Computed values

formula  space group  case  theory  remark  result
a-SiO2 (4.1 F/nm²)  -  etch step (*O)3SiF + FNO(g) → (*O)2SiF2 + *ONO (FNO breaking the Si-O back bond), Si center, neighbors before reaction F (1.56 Å), O (1.61 Å), O (1.62 Å) and O (1.64 Å), scission of the 1.64 Å bond, 1.45 nm² cell  r2SCAN+rVV10  one patch of a glass that a learned potential made; one site of one small amorphous model; the surface is metastable, as it has a lower form; so low a frequency is only rough  ν_imag(TS) (lower bound) 95 cm-1
SiCl2F2 adsorbed on the NiSi (010) facet terminated by nickel and silicon (b axis shortest, c axis longest)  -  -  rev-vdW-DF2  this method missed its lab check on binding energies  ΔG_ads (harmonic approximation, 200 °C, 10 Pa) 0.88 eV; ΔG_ads (harmonic approximation, 300 °C, 10 Pa) 1.12 eV; ΔG_ads (harmonic approximation, 400 °C, 10 Pa) 1.35 eV
Ir(111)-(2×2)-O (θ = 1/4, fcc sites)  -  C atom (bonded to 3 H and Si) of intact adsorbed SiMeCl3, θ = 0.98 nm⁻²  RPBE ΔSCF on r2SCAN+rVV10 geometries  not checked against measurements; at best metastable, as a reacted form is lower  core-level C 1s binding-energy shift (relative to C bonded to 3 H and Si in gaseous SiMeCl3, after adding the adsorbate-free surface's work function) -0.90 eV
zincblende CdS  F-43m  strontium dopant on a cadmium site (Sr_{Cd}), chemical potentials referenced to the elemental phases  rev-vdW-DF2 with HSE06 band edges  not checked against measurements  formation energy with the Fermi level at midgap -2.22 eV; preferred defect charge q with the electron chemical potential at mid-gap 0.00 e
Al(111) with Pd in a quarter of its top layer  -  -  r2SCAN+rVV10  the added element's arrangement is assumed  Pd d-band center relative to EF, topmost layer -3.28 eV
C54 TiSi2(001) / 7 atomic planes of N-terminated rock-salt TaN(111) / C54 TiSi2(001) junction  -  stacked bottom to top, 3:7:3 surface unit cells, max. strain 0.4%, successive twists of 18° and 18° between close-packed directions, a < b < c setting  DFT-r2SCAN  this method missed its lab check; an idealized interface; a layer is distorted or partly rebuilt; counted to the lower form of the bare face; it has moments that may be an artifact  Wad of the TaN on the lower TiSi2 1.95 J/m^2; adhesive work between TaN and the TiSi2 above it 1.98 J/m^2
bare (110) face of InP  -  Cl atom (bonded to In of the surface) of reacted Si2Cl6 (split into Cl5Si2 (on P) and Cl (on In)), θ = 0.68 nm⁻²  PBEsol ΔSCF on r2SCAN+rVV10 geometries  not checked against measurements; other products may be lower  Cl 2p3/2 core-level shift (CLS) from the line of Cl bound to Si in gas-phase Si2Cl6 -3.78 eV
amorphous indium zinc oxide with an atomic In:Zn ratio of 1:3  -  O atom (neighbours Zn at 1.98 Å (which has 4 O), Zn at 1.98 Å (4 O), In at 2.07 Å (5 O), Zn at 2.14 Å (5 O)), quenched, defect-free, sample ID 4, 1 eV broadening applied, energy calibrant: measured ZnO peak  r2SCAN with half a core hole  such values missed their lab check; a learned potential made the glass  O K-edge absorption onset at a cross section of 0.25 Mb 531.63 eV; O K-edge XAS centroid (528–548 eV) 538.79 eV; O K-edge XANES peak energy (peak 1 of 3) 535.3 eV; energy of the 2nd of 3 peaks in the O K-edge XANES 537.2 eV; O K-edge XAS peak energy E_peak (3rd of 3) 540.4 eV
monoclinic ZrO2  P21/c  palladium dopant on a zirconium site (Pd_{Zr}), charge -3, spin 1/2, about C1 symmetry, nucleus: O with 3 Zr at 2.12 to 2.17 Å and 1 Pd at 2.26 Å, 2.26 Å from the atom with the most spin  r2SCAN on HSE06 geometries  -  spin-up minus spin-down electron count in the atom's Voronoi cell 0.076 electrons
hexagonal La2O3  -  oxygen vacancy defect neighboring a silicon dopant on a lanthanum site (v_{O}–Si_{La}), charge 0, spin 1/2, on the O site with 4 La at a mean 2.39 Å, about Cs symmetry, nucleus: La with 6 O at 2.38 to 2.76 Å, with the most spin, mean of 2 alike  DFT-HSE06  hardly checked against measurements for such a metal; this charge is never the stable one; the orbital term is left out, and may be large; the isotropic part lacks core polarization  isotropic hyperfine constant a_iso of ¹³⁹La 120 MHz; lanthanum-139 axial hyperfine parameter b (with A∥ = a + 2b) 17.2 MHz
Ni2Al3  P-3m1  free-standing 0.76 nm thick (10-10) film, 7 atomic layers, both faces Al-terminated, 300 K, current along [0001]  PBEsol on rescaled r2SCAN geometries  not checked against measurements  Sharvin conductance per width GSh/W at a Fermi-level offset of -0.2 eV 3.37 G₀/nm; Sharvin conductance per width GSh/W at a Fermi-level offset of -0.1 eV 3.19 G₀/nm; Sharvin conductance per width GSh/W at a Fermi-level offset of +0.1 eV 3.52 G₀/nm; Sharvin conductance per width GSh/W at a Fermi-level offset of +0.2 eV 3.76 G₀/nm
gas-phase reaction Sn(CH3)4 + HCl → Sn(CH3)3Cl + CH4  -  -  ωB97M-V//ωB97X-D3(BJ)  -  enthalpy of reaction at 298 K -129.8 kJ mol⁻¹; Gibbs free energy of the products relative to the reactants at 100 °C and 1 bar -131.0 kJ mol⁻¹; Gibbs free energy of the products relative to the reactants at 200 °C and 1 bar -131.1 kJ mol⁻¹; Gibbs free energy of the products relative to the reactants at 300 °C and 1 bar -130.9 kJ mol⁻¹; Gibbs free energy of the products relative to the reactants at 400 °C and 1 bar -130.6 kJ mol⁻¹
the reaction SiH3N(CH3)2* → SiH2N(CH3)2* + H* on Si-terminated NiSi2(111) precovered with 8.7 Cl per nm²  -  1.15 nm² cell  harmonic transition-state theory on RPBE//rev-vdW-DF2  the surface itself rearranges; the layer rearranges into a higher form than its reference, and a lower one may exist; may be too fast, as any rise to the separated fragments isn't counted  common logarithm of the reaction probability per surface collision from the gas phase at 300 °C, layer blocking not included -26.8
reaction Ni(dmap)2* → Ni(CH3N(CH3)CH2C(CH3)O)(dmap)* + H* on Al/Ni-terminated NiAl(110) precovered with 1.8 CH3CH(CH2)CH3 per nm²  -  1.64 nm² cell, dmap: 1-dimethylamino-2-propoxide  r2SCAN+rVV10//rev-vdW-DF2  the same calculation in rev-vdW-DF2 missed its lab check on clean surfaces' barriers; the barrier may be far too high, as the path may not begin at the reactant's lowest pose; any barrier to entering the layer is left out  ETS relative to the gas-phase reactant -0.96 eV
aqueous cleavage of the Si-As bond of SiF3-AsH2 (a cluster model of arsenic-doped silicon) by HF  -  3 additional explicit H₂O, etchant at 1 mol L⁻¹, associative reaction path  DLPNO-CCSD(T)/CBS//B3LYP-D4 plus ωB97M-V/SMD solvation  this method missed its lab check; the change with temperature is unreliable  log10(k_Eyring/s⁻¹) per bond at 80 °C with 1 mol/L etchant 2.5
Ge atom occupying an Zr site in amorphous Ni50Zr50  -  sample mean, one value per site  DFT-r2SCAN  not checked against measurements; a learned potential made the glass; some hops differ from the host atom's; only 1 site gave a value; sites were chosen for an easy hop of the host's atom  defect-pair binding energy with a neighbouring V_Zr (positive: attractive, negative: repulsive) -0.03 eV
cubic BN  -  boron interstitial (B_{i}), charge -1, Cs but nearly C2v symmetry, local vibrational mode: the 3rd highest of 3  DFT-r2SCAN  -  vibrational frequency in the harmonic approximation 1520 cm-1; harmonic local-mode frequency with boron-10 substituted for the defect's boron-11 atom 1559 cm-1
tetragonal SrTiO3  -  iridium dopant on a titanium site (Ir_{Ti}), charge 0, spin 1/2, about C1 symmetry, nucleus: Sr with 12 O at 2.65 to 2.87 Å, 3.38 Å from the atom with the most spin  DFT-HSE06  some of the distortion may be the host's own; the isotropic part lacks core polarization  ⁸⁷Sr hyperfine principal value A1 (ordered by increasing magnitude) -0.14 MHz; principal HFCC A(⁸⁷Sr), intermediate in magnitude -0.24 MHz; ⁸⁷Sr hyperfine principal component Azz (largest in magnitude) -0.60 MHz
a-In–Ga–Zn–O with cation ratio In:Ga:Zn = 2:3:1  -  Ga atom (bonded to 4 O; to 5 O without the defect; 3.93 Å from the defect) at an O vacancy holding one H (charge -1; as H on metal; the missing O was bonded to 2 In, 1 Ga and 1 Zn; nearest metals In at 1.7 Å, Zn at 2.2 Å, Ga at 2.3 Å, In at 3.1 Å and Ga at 3.4 Å)  LAK on r2SCAN geometries  such values missed their lab check; a learned potential made the glass; it may ionize in a larger cell; metals trap two of the electrons, and in HSE06 such forms are almost never as stable as charge +1; the sign means little, as η is near 1  NQCC C_Q for Ga-71 11.7 MHz
the reaction Al(N(CH3)3)* → Al* + N(CH3)3* on Rh(111) precovered with 9.9 AlCl per nm²  -  1.01 nm² cell  r2SCAN+rVV10//rev-vdW-DF2  the same calculation in rev-vdW-DF2 missed its lab check on clean surfaces' barriers; the surface itself rearranges; the layer rearranges into a higher form than its reference, and a lower one may exist; an adsorbed state may be short-lived; the saddle has no imaginary mode on a rigid slab; the slab's lower magnetic state isn't used  intrinsic activation energy of the surface step, from the adsorbed reactant 0.59 eV
baddeleyite-type HfO2  -  lanthanum dopant on a hafnium site neighboring a carbon dopant on an oxygen site (La_{Hf}–C_{O}), ground-state configuration in each charge state  DFT-HSE06  not checked against measurements  E(0/−1) - E_VBM 3.25 eV; pressure coefficient of the (0/-1) charge transition level with respect to the valence band edge -8 meV/GPa; d[EC − ε(0/-1)]/dP 9 meV/GPa
anatase TiO2 (101) (bulk I41/amd, free-standing slab, 6 cation layers)  -  2 × 1 lateral supercell, no passivation, Dy_Ti ×2 and V_O ×1 per 39 Å² cell, dopants in the mid-slab layers  one-shot HSE06 on r2SCAN+rVV10 orbitals and geometries  not checked against measurements; the k-mesh can miss a band edge; 4f levels left out  surface ionization potential on the side where the vacuum level lies higher 8.40 eV; ionisation energy on the lower-vacuum-level side 8.21 eV
cleavage of CoCl2* into CoCl* + Cl* on a CoSi2(111) slab terminated by Si and pre-covered by 3.6 N(CH3)2 per nm²  -  surface cell area 1.12 nm²  RPBE//rev-vdW-DF2  the layer rearranges into a higher form than its reference, and a lower one may exist  intrinsic activation energy of the surface step, from the adsorbed reactant 0.30 eV; reverse Ea relative to isolated adsorbed products 1.09 eV; ETS relative to the gas-phase reactant -1.32 eV; TS energy shift, covered minus clean surface, gas-referenced 0.74 eV
gaseous CoCl2  -  name: cobalt dichloride  G0W0@ωB97X-D3(BJ)//ωB97X-D3(BJ)  not checked against measurements  ionization energy of occupied level 13, counted from the highest, degenerate levels grouped 24.9 eV; ionization energy of occupied level 14, counted from the highest, degenerate levels grouped 25.2 eV
cubic ordered In0.25Al0.75As  P-43m  boron interstitial (B_{i}), chemically ordered alloy  DD-RSH-CAM  a lower state may be missing; this method missed its lab check  E(+1/−1) - E_VBM 1.50 eV; E_CBM - E(+1/−1) 0.76 eV
ZnS  F-43m  in shear on (111) along [11-2], other stresses relaxed  DFT-r2SCAN  -  length of the most stretched Zn–S bond at 59.5% shear strain 2.519 angstrom
cubic GaAs  F-43m  nickel on the gallium sublattice at the Ga core of an undissociated 60° perfect dislocation, Burgers vector 1/2⟨110⟩, line along ⟨110⟩, glide plane (111), core structure: glide set, with a 5/7 ring and a single period, one defect per 16.0 Å of line  DFT-r2SCAN  this method missed its lab check in Si; includes the potential of a charged line, which depends on the cell  dislocation binding energy of the defect with charge -1, positive if attractive 0.56 eV
AlN  -  silicon dopant on an aluminum site neighboring a germanium dopant on an aluminum site (Si_{Al}–Ge_{Al}), charge +1, spin 1/2, about Cs symmetry, nucleus: Al with 4 N at 1.88 to 1.90 Å, 3.16 Å from the atom with the most spin, mean of 2 alike  DFT-HSE06  this charge is never the stable one; the sign means little, as η is near 1  ²⁷Al quadrupolar coupling constant -2.26 MHz; asymmetry of the EFG tensor 0.92
monoclinic As2Se3  -  strontium dopant on an arsenic site (Sr_{As}), 4e position, CN = 3 (Se), average neighbour distance 2.42 Å  DD-RSH-CAM  a charge may not be stable; this method missed its lab check  E(+1/−1) - E_VBM 1.00 eV; E_CBM - E(+1/−1) 1.15 eV
bare (10-10) face of GaN  -  C atom (in CH3Al; bonded to 3 H and Al) of reacted AlMe3 (split into CH3Al (on Ga and N) and 2 × CH3 (on Ga)), θ = 1.01 nm⁻²  HSE06 ΔSCF on r2SCAN+rVV10 geometries  not checked against measurements; other products may be lower  C 1s XPS chemical shift vs. gas-phase Al(CH3)3 (its C bonded to 3 H and Al) -0.26 eV
short-circuited MIM structure (insulator: wurtzite AlN(0001), electrodes: RhAl(110))  -  8 cation planes thick, CsCl-type RhAl strained to fit the film, abrupt single-domain model, polarized from bottom to top, with one N vacancy in the outermost layer at the bottom interface, one per 83 Å², neutral cell  PBEsol with a finer k-mesh on r2SCAN+rVV10 geometries  not checked against measurements; the electrode is strained by up to 6.4%; an electrode reconstructed  uncorrected vacancy formation energy referenced to N2 at 0 K 2.18 eV
4H-SiC  P63mc  scandium dopant on a silicon site neighboring an oxygen dopant on a carbon site (Sc_{Si}–O_{C}), 4H polytype, charge 0, spin 1/2, on the hexagonal site of C and the quasi-cubic site of Si, about C1 symmetry, nucleus: O with 2 Si at 1.73 Å and 1 Sc at 2.05 Å, part of the defect, 2.54 Å from the atom with the most spin  r2SCAN on HSE06 geometries  in a test radical the isotropic part was over 25% off the all-electron value  a_iso(¹⁷O) -110 MHz; ¹⁷O anisotropic HFCC A_aniso (A∥ = A_iso + 2A_aniso) -11.5 MHz